{"formula": "second transition state for cleavage of the Ta–O bond in the Ta2O5 cluster model TaO(OH)2-OTaO(OH)2 by HF2⁻ in water", "case": "no further explicit waters, etchant at 1 mol/L, a path on which the metal first binds the new group; at this point: Ta-F forms and H transfer", "xc": "B3LYP-D4/C-PCM", "Ta-O distance (bond to the leaving group) [Å]": 2.037, "magnitude of the imaginary frequency [cm-1]": 83, "Ta-F distance (forming bond) [Å]": 3.130, "angle between the forming bond and the bond to the leaving group [degrees]": 78}
{"formula": "the gas-phase protolysis TaBr5 + H2O2 → Ta(OOH)Br4 + HBr", "xc": "ωB97X-D3(BJ)", "Ta-O distance (new bond in the first product) [Å]": 1.97, "Ta-O Mayer bond order (new bond in the first product)": 1.37, "Hirshfeld charge on the Ta in the first product [e]": 0.52, "H-Br distance (new bond in the second product) [Å]": 1.42, "H-Br Mayer bond order (new bond in the second product)": 0.99}
{"formula": "the gas-phase ligand exchange TaH3(CH3O)2 + BH3 → TaH4(CH3O) + BH2OCH3", "xc": "ωB97X-D3(BJ)", "Ta-O distance (reacting bond in the first reactant) [Å]": 1.86, "Ta-O Mayer bond order (reacting bond in the first reactant)": 1.14, "Hirshfeld charge on the Ta in the first reactant [e]": 0.59, "B-H distance (reacting bond in the second reactant) [Å]": 1.20, "B-H Mayer bond order (reacting bond in the second reactant)": 0.98, "Hirshfeld charge on the B in the second reactant [e]": 0.18}